Simulation summary

1. BiSbS3 (Cm): PBE+D3(BJ) density 5.859 g/cm³, mean distance to the nearest neighbour 2.579 Å, lattice constant a 14.30 Å, lattice constant b 3.845 Å, lattice constant c 8.826 Å, β of the conventional cell 94.16 °
2. HfMoSe4 (P2/m): PBE+D3(BJ) density 7.721 g/cm³, mean distance to the nearest neighbour 2.583 Å, lattice constant a 6.026 Å, lattice constant b 3.472 Å, lattice constant c 6.068 Å, β of the conventional cell 90.12 °
3. In5Sc3N8 (P222): PBEsol density 5.678 g/cm³, mean distance to the nearest neighbour 2.114 Å, lattice constant a 4.900 Å, lattice constant b 4.955 Å, lattice constant c 9.889 Å
4. rock-salt GaAs (Fm-3m): PBE density 6.117 g/cm³, mean distance to the nearest neighbour 2.698 Å, lattice constant a 5.396 Å, shortest distance from Ga to another atom 2.698 Å [measured: GaAs (F-43m): density 5.31 g/cm³ (crystalline)]
5. TiC3O8 (Cmmm): PBEsol density 3.353 g/cm³, mean distance to the nearest neighbour 1.545 Å, lattice constant a 6.529 Å, lattice constant b 6.774 Å, lattice constant c 4.745 Å, mean distance from the C site to its 6 nearest neighbours 1.776 Å
6. NbMoS2Se2 (P3m1): PBE+D3(BJ) density 5.917 g/cm³, mean distance to the nearest neighbour 2.476 Å, lattice constant a 3.288 Å, lattice constant c 12.32 Å, mean distance from the Nb site to its 6 nearest neighbours 2.516 Å
7. Hf3SnO8 (P-43m): PBE density 9.644 g/cm³, mean distance to the nearest neighbour 2.073 Å, lattice constant a 5.126 Å, mean distance from the Sn site to its 4 nearest neighbours 1.994 Å
8. 4H-SiC (P63mc), started as P63mc (form 1): PBEsol density 3.204 g/cm³, mean distance to the nearest neighbour 1.888 Å, lattice constant a 3.083 Å, lattice constant c 10.09 Å, shortest distance from Si to another atom 1.887 Å [measured: density 3.21 g/cm³ (4H), a = 3.07, c = 10.1 Å (4H, 300 K)]
9. CuFeOS (Pm): PBEsol density 5.439 g/cm³, mean distance to the nearest neighbour 1.996 Å, lattice constant a 5.631 Å, lattice constant b 2.975 Å, lattice constant c 6.130 Å, β of the conventional cell 95.33 °
10. SnHgS2 (R-3m): PBEsol density 7.309 g/cm³, mean distance to the nearest neighbour 2.791 Å, lattice constant a 3.985 Å, lattice constant c 19.00 Å, mean distance from the Hg site to its 6 nearest neighbours 2.790 Å
11. InAlSb2 (R3m): PBEsol density 5.018 g/cm³, mean distance to the nearest neighbour 2.706 Å, lattice constant a 4.485 Å, lattice constant c 21.96 Å, shortest distance from In to another atom 2.783 Å
12. zinc-blende GaN (F-43m): PBE density 5.904 g/cm³, mean distance to the nearest neighbour 1.970 Å, lattice constant a 4.550 Å, mean distance from the N site to its 4 nearest neighbours 1.970 Å [measured: density 6.095 g/cm³ (zincblende), a = 4.511 Å (cubic (c-GaN), 300 K)]
13. InGaO3 (R32), R3 order with 75% unlike pairs: PBE density 6.630 g/cm³, mean distance to the nearest neighbour 2.057 Å
14. AuInBr4 (R-3m): PBE+D3(BJ) density 6.269 g/cm³, mean distance to the nearest neighbour 2.828 Å, lattice constant a 4.078 Å, lattice constant c 69.67 Å, mean distance from the Br site to its 3 nearest neighbours 2.830 Å
15. Ni (I4/mmm): PBE density 8.995 g/cm³, mean distance to the nearest neighbour 2.483 Å, lattice constant a 2.486 Å, lattice constant c 3.506 Å, mean distance from the Ni site to its 12 nearest neighbours 2.484 Å [measured: Ni (cubic, Fm-3m): density 8.9 g/cm³ (293 K)]
16. In4Al2P3Sb3 (P3m1): PBEsol density 4.784 g/cm³, mean distance to the nearest neighbour 2.572 Å, lattice constant a 4.299 Å, lattice constant c 21.06 Å, mean distance from the P site to its 4 nearest neighbours 2.572 Å